DFT results

Calculations on Y3Zn3Ge2 (yttrium zinc germanide) [Cmcm] with r2SCAN yield a n(Ge 4p) per atom summed over filled states of 3.6 and an EF-referenced center of mass of the occupied Ge 4p partial DOS of -2.65 eV. Calculations on the Sc-Ni-Al compound Sc4NiAl12 [Im-3m] with r2SCAN yield an ωp of 3.04 eV, an rms Fermi velocity ⟨v_F²⟩^(1/2) of 4.10 ×10⁵ m/s and a ρλ of 23.9 ×10⁻¹⁶ Ω m². Calculations on recoil-free γ-ray resonance absorption by tin-119 in AuSnTe4 (gold tin telluride) [P2/m] with r²SCAN+rVV10 yield a Sn Mössbauer isomer shift with respect to CaSnO3 or SnO2 of 2.64 mm/s, a ΔEQ(Sn) of 0.24 mm/s, a zz component of the Sn electric-field-gradient tensor in its principal axis system of 2.50 ×10²¹ V/m² and an asymmetry parameter of the electric field gradient at Sn of 0.98. Calculations on La2Pd2Zn [P4/mbm] with r2SCAN yield a ΔHf of -0.7 eV/atom. With r²SCAN+rVV10, we obtain for Rb2LiAlBr6 (rubidium lithium aluminum bromide) [P-3m1] an average electron effective mass of 0.54 m_e. Calculations on the Co-Ni-Pt compound CoNi5Pt2 [I4/mmm] with r2SCAN yield an average QTAIM atomic volume of Co of 10.7 Å^3, an average QTAIM atomic volume of Ni of 10.6 Å^3 and an average QTAIM atomic volume of Pt of 15.9 Å^3. With r²SCAN+rVV10, we obtain for BaAu2Se2 (barium gold selenide) [I41/amd] a zz component of the Ba electric-field-gradient tensor in its principal axis system of 4.43 ×10²¹ V/m², an asymmetry parameter of the electric field gradient at Ba of 0.00, an absolute value of the nuclear quadrupole coupling constant of barium of 25.3 MHz, a highest ν_NQR(Ba) of 12.6 MHz, a zz component of the Se electric-field-gradient tensor in its principal axis system of -21.0 ×10²¹ V/m² and an asymmetry parameter of the electric field gradient at Se of 0.03. Calculations on CsKGeSeS2 [C2/m] with r²SCAN+rVV10 yield a n(Ge 4p) per atom summed over filled states of 2.2, a n(Se 4p) per atom summed over filled states of 4.8, a VBM-referenced center of mass of the occupied Se 4p partial DOS of -0.96 eV, a n(S 3p) per atom summed over filled states of 4.8 and a VBM-referenced center of mass of the occupied S 3p partial DOS of -1.87 eV. Calculations on the Ca-Ti-Ta-Ir compound CaTiTaIr2 [I-4m2] with r2SCAN yield a R at λ = 450 nm of 42 %, a R at λ = 550 nm of 42 %, a R at λ = 633 nm of 41 % and a R at λ = 650 nm of 42 %. Calculations on Ac2GeAt2 [R-3m] with r²SCAN + SOC yield a spin-orbit-induced spin splitting in the valence band of 0.00 meV, a linear spin-splitting coefficient for holes of 0.00 eV Å, a conduction-band spin splitting of 0.00 meV and a k-linear conduction-band spin-splitting coefficient of 0.00 eV Å. With r2SCAN, we obtain for Zr2NiPdAg2In2 [P-4m2] a Bader partial charge averaged over Zr sites of 1.56 e, a Bader partial charge averaged over Ni sites of -0.84 e, a Bader partial charge averaged over Pd sites of -1.10 e, a Bader partial charge averaged over Ag sites of -0.69 e and a Bader partial charge averaged over In sites of 0.10 e. With r2SCAN, we obtain for the Zr-Ti-Co-Rh compound Zr2Ti5Co2Rh [P4/mbm] an unscreened plasma energy of the conduction electrons of 2.47 eV, a smallest principal value of unscreened ħω_p of 1.91 eV, a first (lowest) plasmon energy of 15.17 eV, a solar absorptivity of the opaque material of 39 %, a T_vis of a 10 nm film of 18 % and an energy width ΔE of the hyperbolic window of 0.00 eV.